First-principles data

optB88-vdW//rev-vdW-DF2 gives the reaction BH2OC(CF3)(CHC(CF3)(O))* → hfac* + BH2* on Ru(0001) (hfac: hexafluoroacetylacetonate) (remark: the same calculation in rev-vdW-DF2 missed its lab check) an energy barrier for the surface reaction from the adsorbed initial state of 0.72 eV and an E_TS − E(gas-phase reactant) of -2.32 eV.
optB88-vdW//rev-vdW-DF2 predicts that the reaction MoCl* → Mo* + Cl* on Mo(111) (remark: the same calculation in rev-vdW-DF2 missed its lab check) has an energy barrier for the surface reaction from the adsorbed initial state of 0.39 eV.
RPBE//rev-vdW-DF2 gives CH2C(O)CHC(CH2)O* → CH2C(O)CHC(CH)O* + H* on Rh(211) an energy barrier for the surface reaction from the adsorbed initial state of 0.78 eV.
RPBE//rev-vdW-DF2 predicts that the transfer of one fluorine atom from adsorbed Mo(NH2)F2 to the Mo/N-terminated β-Mo2N(001) surface to leave adsorbed Mo(NH2)F has an energy barrier for the surface reaction from the adsorbed initial state of 0.53 eV.
rev-vdW-DF2 gives the reaction SiH3SiH2SiH2* → SiH3SiH2* + SiH2* on Si-terminated tetragonal MoSi2(112) (remark: this method missed its lab check) an energy barrier for the surface reaction from the adsorbed initial state of 0.61 eV.
RPBE//rev-vdW-DF2 gives CH3CH(CH3)OH* → CH3CH(CH3)O* + H* on W(110) an energy barrier for the surface reaction from the adsorbed initial state of 0.45 eV and an E_TS − E(gas-phase reactant) of 0.20 eV.
r²SCAN+rVV10//rev-vdW-DF2 predicts that the reaction [CH3][N]1[SiH]2[N]([CH3])[C]12[CH3]* → cyclo[C(CH3)N(CH3)SiHN(CH3)]* on Ir(111) (remark: the same calculation in rev-vdW-DF2 missed its lab check; a pose with a barely broken bond is lower; it probably has a faster way to split; further bonds break past the saddle) has an energy barrier for the surface reaction from the adsorbed initial state of 0.34 eV.